DFT (PBEsol) predicts that the (100) face of In$_2$ScY$_2$ [P4/mbm, no. 127] (15.6 Å thick film) has a work function Φ of 3.41 eV.
DFT (PBEsol) predicts that the (11-20) face of CuIr$_4$RuW$_2$ [P3m1, no. 156] (4.1 Å thick film) has a work function Φ of 4.83 eV.
HSE06 hybrid DFT gives Li substituting for Cu in Ba3Au4Cu2 [C2/m] (1 in 6) a substitution energy E$_{sub}$ of -0.22 eV.
DFT (PBEsol) gives a substitutional iron impurity at the nickel site (Fe$_{Ni}$) (site 1 of 2) in Cu$_4$Ni$_2$Pt [R3m, no. 160] (doped with 12.5% iron) a lattice parameter a of 2.581 angstrom, a lattice constant c of 43.08 angstrom, a mean dopant-site bond length (CN = 12) of 2.538 angstrom and a ΔV/V (per-atom volumes) of 0.482 %.
r2SCAN meta-GGA gives a substitutional nickel impurity at the platinum site (Ni$_{Pt}$) (site 2 of 3) in FePt$_5$ [C2/m, no. 12] (1 out of 40) (remark: doubtful) a lattice parameter a of 11.99 angstrom, a b-axis length of 2.757 angstrom, a lattice constant c of 5.538 angstrom, a mean dopant-site bond length (CN = 12) of 2.732 angstrom and a ΔV/V (per-atom volumes) of -0.524 %.
r2SCAN+D3(BJ)-ATM gives the (110) face of ordered Sr$_{0.75}$Ca$_{0.25}$S [P4/mmm, no. 123] (11.8 Å thick film) an electron affinity (EA) of 1.85 eV.
DFT (PBEsol) predicts that MoPd5 [P-62m] has a C$_{33}$ of 398.3 GPa, a C$_{44}$ of 40.70 GPa, a Hill-averaged Poisson ratio of 0.370, a polycrystalline longitudinal sound velocity of 5.151 km/s, a speed of sound (shear waves, polycrystal) of 2.338 km/s and a Debye temperature from elastic constants of 321.7 K.
DFT (PBEsol) gives a substitutional gold impurity at the chromium site (Au$_{Cr}$) in rock-salt chromium nitride [Fm-3m, no. 225] (1 out of 16) (remark: not the ground state) a mean density of states in a window of roughly ±0.4 eV centred on E$_F$ of 0.942 states/eV per atom, a spin polarization P close to the Fermi level of 54.52 %, a net magnetic moment of the simulation cell (spin only) of 33.27 Bohr magnetons and a largest local spin magnetic moment μ$_{spin}$ of 2.087 Bohr magnetons.
HSE06 hybrid DFT gives a substitutional rhodium impurity at the indium site (Rh$_{In}$) in indium monosulfide [Pnnm, no. 58] (1 out of 16) a lattice parameter a of 4.427 angstrom, a b-axis length of 10.81 angstrom, a lattice constant c of 4.013 angstrom, a mean dopant-site bond length (CN = 4) of 2.396 angstrom and a ΔV/V (per-atom volumes) of -6.008 %.
HSE06+D3(BJ) predicts that gallium(III) selenide [C2/m, no. 12] has a computed band gap of 2.00 eV. Experiment gives Ga2Se3 (phase not stated) a band gap of 1.9 eV.
DFT (PBEsol) predicts that a neutral rhodium-site vacancy (V$_{Rh}$) in Pd$_7$Rh$_2$ [P-31m, no. 162] (27-atom supercell, Pd-rich conditions) has a formation energy of 1.79 eV.
DFT-LDA gives a neutral silver-site vacancy (V$_{Ag}$) (site 2 of 2) in AgH$_2$O$_5$S [P-1, no. 2] (pure-element reservoirs, 36-atom supercell) (remark: doubtful: it includes the strain energy of another functional's geometry) a formation energy of 1.88 eV.
HSE06 hybrid DFT predicts that the (11-20) face of ordered Zr$_{0.75}$Ti$_{0.25}$As [P3m1, no. 156] (7.5 Å thick film) has a mean density of states in a window of roughly ±0.2 eV centred on E$_F$ of 0.484 states/eV per atom.
r2SCAN+SOC gives the (10-10) face of Cu$_4$Pd$_7$Ti [P-3m1, no. 164] (11.1 Å thick film) (remark: doubtful: the cell's symmetry or starting geometry may have kept it from a lower structure) a mean density of states in a window of roughly ±0.2 eV centred on E$_F$ of 0.492 states/eV per atom.
r2SCAN meta-GGA gives an atomically thin sheet of SSeW [Pnma, no. 62] (2-layer stack) (remark: doubtful) a conduction-band effective mass of 0.63 m₀.
HSE06 hybrid DFT predicts that a neutral arsenic-site vacancy (V$_{As}$) (site 3 of 7) in ordered Ga$_{0.5}$Al$_{0.5}$As$_{0.875}$Sb$_{0.125}$ [Cm, no. 8] (32-atom supercell) (remark: doubtful) has a net magnetic moment of the simulation cell (spin only) of 0.500 Bohr magnetons and a largest local spin magnetic moment μ$_{spin}$ of 0.052 Bohr magnetons.
SevenNet-0 (machine-learned potential) gives CoHfMnNb [F-43m, no. 216] a ΔE$_f$ of -0.22 eV/atom.
HSE12s gives In$_2$Rh$_3$Ti [P4/mmm, no. 123] a computed band gap of 0.00 eV.
N12 gives a substitutional nitrogen impurity at the oxygen site (N$_{O}$) (site 5 of 6) in ordered SrHf$_{0.75}$Ti$_{0.25}$O$_3$ [P-1, no. 2] (1 out of 24) (remark: doubtful: it includes the strain energy of another functional's geometry) a substitution energy E$_{sub}$ of 5.73 eV.
DFT (PBEsol) gives a neutral Li interstitial in CsFeMo2O8 [P-3] (36-atom cell, from the pure elements) (remark: not the ground state) a formation energy of -2.18 eV.
DFT-LDA predicts that the (100) face of Ca$_2$Ir$_2$Ni [Immm, no. 71] (10.8 Å thick film) (remark: doubtful: it includes the strain energy of another functional's geometry) has a surface energy of 1.63 J/m^2.
HSE06 hybrid DFT gives CGa$_{13}$N [R3m, no. 160] a volume per atom of 19.4 Å³/atom.
DFT (PBEsol) predicts that the (101) surface of CoPt4Ni [P4/mmm] (10.5 Å film) has a net spin moment of 0.70 μ_B/atom.
DFT (PBEsol) gives a substitutional lead impurity at the gallium site (Pb$_{Ga}$) in Cu$_2$GaMn [P4/mmm, no. 123] (1 out of 8) a mean density of states in a window of roughly ±0.4 eV centred on E$_F$ of 0.430 states/eV per atom, a net magnetic moment of the simulation cell (spin only) of 0.081 Bohr magnetons and a largest local spin magnetic moment μ$_{spin}$ of 2.906 Bohr magnetons.
PBEsol+DMFT predicts that FeGaHfRu [F-43m, no. 216] has a largest persistent d-electron local moment in the paramagnet of 0.823 Bohr magnetons and a max. instantaneous d moment of 1.866 Bohr magnetons.
LDA (VWN) predicts that N substituting for C (site 1 of 2) in Hf4AlC3 [P63/mmc] (16.7% N) has a mean density of states in a window of roughly ±0.4 eV centred on E$_F$ of 0.295 states/eV per atom.
DFT (PBEsol) predicts that a substitutional zinc impurity at the magnesium site (Zn$_{Mg}$) (next to 4 Hf and 8 In) in HfIn$_4$Mg$_3$ [C2/m, no. 12] (1 out of 12) has a lattice parameter a of 6.245 angstrom, a b-axis length of 6.236 angstrom, a lattice constant c of 9.309 angstrom, a mean dopant-site bond length (CN = 12) of 3.065 angstrom and a ΔV/V (per-atom volumes) of -0.993 %.
r2SCAN meta-GGA predicts that the (100) face of In$_5$Ti$_2$ [P4/mbm, no. 127] (5.0 Å thick film) has a mean density of states in a window of roughly ±0.2 eV centred on E$_F$ of 1.318 states/eV per atom.
mTASK predicts that CHfN$_3$Ti$_3$ [Amm2, no. 38] has a mean density of states in a window of roughly ±0.4 eV centred on E$_F$ of 0.330 states/eV per atom.
rVV10 gives a substitutional bismuth impurity at the tin site (Bi$_{Sn}$) (next to 4 S and 2 Se) in ordered HfSnS$_{3.5}$Se$_{0.5}$ [Pm, no. 6] (1 out of 4) (remark: doubtful) a net magnetic moment of the simulation cell (spin only) of 0.184 Bohr magnetons and a largest local spin magnetic moment μ$_{spin}$ of 0.044 Bohr magnetons.
HSE06 hybrid DFT predicts that a substitutional oxygen impurity at the nitrogen site (O$_{N}$) (site 1 of 6) in HfN$_6$TiZr$_4$ [P3m1, no. 156] (1 out of 18) has a mean density of states in a window of roughly ±0.4 eV centred on E$_F$ of 0.267 states/eV per atom.
r2SCAN meta-GGA predicts that a substitutional silver impurity at the indium site (Ag$_{In}$) in rock-salt indium monotelluride (1 out of 16) has a lattice parameter a of 6.204 angstrom, a mean dopant-site bond length (CN = 6) of 3.047 angstrom and a ΔV/V (per-atom volumes) of -1.283 %.